## isolated neutral Mg–Zn diatomic system, lowest electronic state obtained, classical binary collision, repulsive part of the potential only, zinc on magnesium at rest, incident energy in the lab frame
scalar-relativistic r2SCAN results
remark: not checked against measurements
cross-section for nuclear stopping at an energy of 369 eV: 421 eV Å²
cross-section for nuclear stopping at an energy of 1107 eV: 748 eV Å²
cross-section for nuclear stopping at an energy of 3690 eV: 1200 eV Å²
cross-section for nuclear stopping at an energy of 11070 eV: 1650 eV Å²

## an isolated pair of neutral Y and Pb atoms, lowest electronic state found, classical scattering by the repulsive part of the potential, Y striking Pb at rest, by laboratory energy
scalar-relativistic r2SCAN results
remark: not checked against measurements
cross-section for nuclear stopping at an energy of 143 eV: 348 eV Å²
cross-section for nuclear stopping at an energy of 429 eV: 656 eV Å²
cross-section for nuclear stopping at an energy of 1429 eV: 1240 eV Å²
cross-section for nuclear stopping at an energy of 4287 eV: 2040 eV Å²

## isolated neutral N–Pb diatomic system, lowest electronic state obtained, classical binary collision, repulsive part of the potential only, lead on nitrogen at rest, incident energy in the lab frame
scalar-relativistic r2SCAN results
remark: not checked against measurements
cross-section for nuclear stopping at an energy of 1579 eV: 598 eV Å²
cross-section for nuclear stopping at an energy of 4738 eV: 1070 eV Å²
cross-section for nuclear stopping at an energy of 15793 eV: 1800 eV Å²
cross-section for nuclear stopping at an energy of 47378 eV: 2550 eV Å²

## an isolated pair of neutral P and Sb atoms, lowest electronic state found, classical scattering by the repulsive part of the potential, Sb striking P at rest, by laboratory energy
scalar-relativistic r2SCAN results
remark: not checked against measurements; the basis may hold a barely bound electron too tightly
cross-section for nuclear stopping at an energy of 14793 eV: 2940 eV Å²

## isolated neutral Zn–Ag diatomic system, lowest electronic state obtained, classical binary collision, repulsive part of the potential only, silver on zinc at rest, incident energy in the lab frame
scalar-relativistic r2SCAN results
remark: not checked against measurements
cross-section for nuclear stopping at an energy of 265 eV: 542 eV Å²
cross-section for nuclear stopping at an energy of 795 eV: 1030 eV Å²
cross-section for nuclear stopping at an energy of 2650 eV: 1850 eV Å²
cross-section for nuclear stopping at an energy of 7950 eV: 2990 eV Å²

## isolated neutral Si–As diatomic system, lowest electronic state obtained, classical binary collision, repulsive part of the potential only, silicon on arsenic at rest, incident energy in the lab frame
scalar-relativistic r2SCAN results
remark: not checked against measurements
cross-section for nuclear stopping at an energy of 137 eV: 179 eV Å²
cross-section for nuclear stopping at an energy of 412 eV: 310 eV Å²
cross-section for nuclear stopping at an energy of 1375 eV: 526 eV Å²
cross-section for nuclear stopping at an energy of 4125 eV: 731 eV Å²

## isolated neutral Si–Bi diatomic system, lowest electronic state obtained, classical binary collision, repulsive part of the potential only, bismuth on silicon at rest, incident energy in the lab frame
scalar-relativistic r2SCAN results
remark: not checked against measurements
cross-section for nuclear stopping at an energy of 844 eV: 770 eV Å²
cross-section for nuclear stopping at an energy of 2532 eV: 1410 eV Å²
cross-section for nuclear stopping at an energy of 8441 eV: 2500 eV Å²
cross-section for nuclear stopping at an energy of 25323 eV: 3740 eV Å²

## isolated neutral H–Na diatomic system, lowest electronic state obtained, classical binary collision, repulsive part of the potential only, hydrogen on sodium at rest, incident energy in the lab frame
scalar-relativistic r2SCAN results
remark: not checked against measurements
cross-section for nuclear stopping at an energy of 104 eV: 3.92 eV Å²
cross-section for nuclear stopping at an energy of 313 eV: 4.64 eV Å²
cross-section for nuclear stopping at an energy of 1044 eV: 4.41 eV Å²